Simulation summary

Formula & Space group & Method & Result \\
\hline
Ti$_{4}$Co$_{3}$Cu & Pmmm & r2SCAN & nearest-neighbour bond length d(Ti–Co) 2.57 angstrom; nearest-neighbour bond length d(Ti–Cu) 2.61 angstrom \\
Y3Ru2Tl & P4/mmm & r2SCAN & nearest-neighbour bond length d(Y–Ru) 2.91 angstrom; nearest-neighbour bond length d(Y–Tl) 3.32 angstrom \\
CaZnAl & Pnma & r2SCAN & nearest-neighbour bond length d(Zn–Al) 2.62 angstrom; nearest-neighbour bond length d(Ca–Zn) 3.11 angstrom \\
Mg$_{2}$NiBr$_{6}$ & C2/m & r²SCAN+U+rVV10 & nearest-neighbour bond length d(Ni–Br) 2.57 angstrom; nearest-neighbour bond length d(Mg–Br) 2.65 angstrom \\
AgBrCl2 & R-3m & r²SCAN+rVV10 & nearest-neighbour bond length d(Br–Cl) 2.42 angstrom; nearest-neighbour bond length d(Ag–Cl) 2.71 angstrom \\
Mg$_{7}$In$_{2}$Ga & P3m1 & r2SCAN & nearest-neighbour bond length d(Mg–In) 2.82 angstrom; nearest-neighbour bond length d(Mg–Ga) 2.83 angstrom; closest Mg–Mg contact distance 2.96 angstrom \\
Na$_{2}$MgNpS$_{4}$ & P2/m & r2SCAN & nearest-neighbour bond length d(Mg–S) 2.65 angstrom; nearest-neighbour bond length d(Np–S) 2.65 angstrom; nearest-neighbour bond length d(Na–S) 2.87 angstrom \\
LiBa$_{2}$TcH$_{6}$ & P$\bar{3}$m1 & r2SCAN & nearest-neighbour bond length d(Tc–H) 1.82 angstrom; nearest-neighbour bond length d(Li–H) 2.01 angstrom; nearest-neighbour bond length d(Ba–H) 2.81 angstrom \\
AgScSe$_{2}$ & P$\bar{4}$2$_{1}$m & r2SCAN & nearest-neighbour bond length d(Ag–Se) 2.65 angstrom; nearest-neighbour bond length d(Sc–Se) 2.71 angstrom \\
RhIr4 & R-3m & r2SCAN & closest Ir–Ir contact distance 2.71 angstrom; nearest-neighbour bond length d(Rh–Ir) 2.71 angstrom \\
LiPaTiSe$_{4}$ & Imma & r²SCAN+rVV10 & nearest-neighbour bond length d(Li–Se) 2.53 angstrom; nearest-neighbour bond length d(Ti–Se) 2.65 angstrom; nearest-neighbour bond length d(Pa–Se) 2.79 angstrom \\
CdBeTe$_{2}$ & Pmc2$_{1}$ & r²SCAN+rVV10 & nearest-neighbour bond length d(Be–Te) 2.44 angstrom; nearest-neighbour bond length d(Cd–Te) 2.80 angstrom \\
Fr2NpO3 & Cmc21 & r²SCAN+rVV10 & nearest-neighbour bond length d(Np–O) 2.03 angstrom; nearest-neighbour bond length d(Fr–O) 3.03 angstrom \\
Ca$_{2}$Ru$_{3}$Ir$_{2}$B$_{4}$ & Fmmm & r2SCAN & nearest-neighbour bond length d(Ru–B) 2.09 angstrom; nearest-neighbour bond length d(Ir–B) 2.19 angstrom; nearest-neighbour bond length d(Ca–B) 3.01 angstrom \\
TmMgIn & P$\bar{6}$2m & r2SCAN & nearest-neighbour bond length d(Mg–In) 2.88 angstrom; nearest-neighbour bond length d(Tm–In) 3.19 angstrom \\
NaTl$_{2}$AlBr$_{6}$ & P$\bar{3}$m1 & r²SCAN+rVV10 & nearest-neighbour bond length d(Al–Br) 2.51 angstrom; nearest-neighbour bond length d(Na–Br) 2.86 angstrom; nearest-neighbour bond length d(Tl–Br) 3.33 angstrom \\